First-principles data

Sr₄MnO₅ (space group P2₁/m) / r2SCAN / calculated least direct gap: 1.58 eV
lithium gadolinium fluoride (space group I4₁/a) / r2SCAN / calculated least direct gap: 6.58 eV
LaBi(BO₃)₂ (space group Pc) / PBE / calculated least direct gap: 3.92 eV
Cs₂In₃ (space group I4/mmm) / HSE06 / calculated least direct gap: 0.18 eV
KAlTe₂ (space group I-4m2) / HSEsol / calculated least direct gap: 2.30 eV / density: 4.15 g/cm³
Sc(CN₂)F (space group Pmmm) / HSE06 / calculated least direct gap: 4.06 eV
gallium arsenate (space group C222₁) / HSE06 / calculated least direct gap: 5.40 eV
Tl₂PdCl₄ (space group P4/mmm) / HSE06 / calculated least direct gap: 2.70 eV
Rb3AuSn4 (space group Pmmn) / HSE06 / calculated least direct gap: 1.14 eV
KAlSe₂ (space group C2/c) / HSEsol / calculated least direct gap: 3.55 eV / density: 3.36 g/cm³ / energy above competing phases: -101 meV/atom
freieslebenite AgPbSbS₃ / r2SCAN / calculated least direct gap: 1.47 eV [measured: band gap = 1.5 eV (freieslebenite)]
molybdenum pentoxide (space group Fddd) / r2SCAN+U / calculated least direct gap: 0.34 eV